Calculated properties

Task: estimate the PBEsol result for Co-site Ir (Ir_Co) in Hf4CoBi2 in C2/c, monoclinic (site fraction 1/4).
Answer: substitution energy -0.9 eV

Task: estimate the PET-MAD-S 1.6 (machine-learned potential) result for P-site S (S_P) in Ga2PSb in I-42d, tetragonal (site fraction 1/10).
Answer: substitution energy 0.1 eV

Task: estimate the r2SCAN result for Ba-site La (La_Ba) (4-fold site) in Ba4Mg3 in I4/mmm, tetragonal (site fraction 1/20).
Answer: substitution energy 0.4 eV

Q: What does PET-OMat-S+D3(BJ) (machine-learned potential) give for Tl-site Si (Si_Tl) in Cs2NaTlF6 in Fm-3m, cubic (site fraction 1/4)?
A: The substitution energy is -5.9 eV.

Task: estimate the r2SCAN-L result for In-site Cd (Cd_In) (site 1 of 2) in Pd12CuIn3 in P4/mmm, tetragonal (site fraction 1/6) (remark: doubtful: it includes the strain energy of another functional's geometry).
Answer: substitution energy 0.7 eV

Q: What does MACE-MPA-0 (machine-learned potential) give for Bi substituting for Sn in Mg2SnZnO4 in Pm (1 in 4)?
A: The substitution energy is 0.6 eV.

Q: What does HSE06 give for Zn-site Nb (Nb_Zn) in wurtzite zinc(II) oxide (site fraction 1/18) (remark: doubtful: it includes the strain energy of another functional's geometry)?
A: The substitution energy is 1.0 eV.

Task: estimate the optPBE-vdW result for Cr-site vanadium in Mo2CrMn3 in R-3m, rhombohedral (site fraction 1/4) (remark: doubtful: it includes the strain energy of another functional's geometry).
Answer: substitution energy -0.2 eV

Task: estimate the PBEsol result for Ca substituting for La in LaFeIrSi2 in I-4m2 (1 in 5).
Answer: substitution energy 0.7 eV

Q: What does PBEsol give for Fe-site Ga (Ga_Fe) in B2 iron monosilicide (site fraction 1/16)?
A: The substitution energy is 4.1 eV.

Task: estimate the PBEsol result for Y substituting for Nb in Nb2AlC MAX phase in P63/mmc (1 in 16).
Answer: substitution energy 1.0 eV

Q: What does optPBE-vdW give for Hf-site Zr (Zr_Hf) in Hf4AlP in I422, tetragonal (site fraction 1/16) (remark: doubtful: it includes the strain energy of another functional's geometry)?
A: The substitution energy is -0.1 eV.

Task: estimate the r2SCAN result for Co-site Fe (Fe_Co) (6-fold site) in Co2Al5 in P63/mmc, hexagonal (site fraction 1/8).
Answer: substitution energy 1.2 eV

Task: estimate the PET-OMAD-S (machine-learned potential) result for Ta-site Pd (Pd_Ta) in D022 tantalum trialuminide (site fraction 1/9).
Answer: substitution energy -0.1 eV

Task: estimate the HSE06 result for Ge-site Sb (Sb_Ge) (site 1 of 2) in Y8Ge5Sn in I-4, tetragonal (site fraction 1/10).
Answer: substitution energy -0.3 eV

Q: What does r2SCAN+D3(BJ)-ATM give for Cd-site Zn (Zn_Cd) in H2CdO2 in Cm, monoclinic (site fraction 1/6) (remark: doubtful: it includes the strain energy of another functional's geometry)?
A: The substitution energy is -0.4 eV.

Q: What does r2SCAN give for Si-site Mo (Mo_Si) in zinc silicate phase II (site fraction 1/6)?
A: The substitution energy is 4.9 eV.

Task: estimate the HSE06 result for B-site P (P_B) in Ti2TaB6 in P6/mmm, hexagonal (site fraction 1/18).
Answer: substitution energy 3.7 eV

Task: estimate the HSE06 result for Ni substituting for Cu in ScTiCu4GaAl in P4/mmm (1 in 16) (remark: doubtful: it includes the strain energy of another functional's geometry).
Answer: substitution energy -0.6 eV

Q: What does PBEsol give for N-site Cl (Cl_N) in Ba2CoAgN in P4/mmm, tetragonal (site fraction 1/6)?
A: The substitution energy is -0.4 eV.

Task: estimate the MACE-MPA-0 (machine-learned potential) result for vanadium-site Ni (Ni_V) in Zr2TiVN4 in R3m, rhombohedral (site fraction 1/4).
Answer: substitution energy 2.8 eV

Task: estimate the r2SCAN result for Cu-site Mn (Mn_Cu) (8-fold site) in Sr5Cu3 in Fmmm, orthorhombic (site fraction 1/12).
Answer: substitution energy 0.5 eV

Q: What does HSE06 give for Ge-site Nb (Nb_Ge) in chalcopyrite zinc germanium arsenide (site fraction 1/10)?
A: The substitution energy is 0.8 eV.

Task: estimate the r2SCAN result for Ta-site Cr (Cr_Ta) in cubic double perovskite strontium aluminum tantalate (site fraction 1/4) (remark: doubtful).
Answer: substitution energy 5.9 eV